First-principles data

formula & system & method & remark & energy of removal at the most favourable site found, using surface ligands where any are needed [eV] \\
\hline
HCl-covered tetragonal SrTiO3(001), TiO2-terminated, at 7.4 HCl per nm², starting from the bare surface & removal of one surface atom as SrCl2(g), 1.21 nm² cell & RPBE//r2SCAN+rVV10 & not checked against measurements; a rebuilt layer, which a real surface needn't reach; an upper bound & 1.99 \\